## BaSrOTe [P4/mmm]
DFT-PBE results
theoretical bandgap: 1.26 eV

## HfZr3O8 [C2/m], -3% uniaxial strain along [010]
DFT-PBE results
theoretical bandgap: 3.55 eV

## MgSO₄ [Cmcm]
r2SCAN0 results
theoretical bandgap: 8.93 eV

## In₃Br₂I [P6̄m2]
HSE06@PBE results
theoretical bandgap: 1.24 eV

## LuScGa₂O₆ [P3̄m1]
DFT-PBE results
theoretical bandgap: 2.68 eV

## 3C-SiC [F4̄3m], +3.6% uniaxial strain along [110]
hybrid DFT (HSE06) results
theoretical bandgap: 2.13 eV
experiment: unstrained SiC (β, sphalerite, F-43m): band gap 2.3 eV (298 K)

## Ni7Ru [Im-3m]
DFT-PBEsol results
theoretical bandgap: 0.00 eV

## α-BiFeO₃
DFT (LDA) results
theoretical bandgap: 0.77 eV